vacancy-containing Mo Σ17(410) grain boundary (structure II, loosely packed atomic site vacant) by PET-MAD (a learned potential) → segregation energy per point defect -0.256 eV, grain boundary energy per unit area 3.00 J/m^2, GB excess volume 0.666 angstrom